Simulation summary

NbTaAl (P63/mmc, #194) by TASK -> density of states within about 0.4 eV of the Fermi level 0.597 states/eV per atom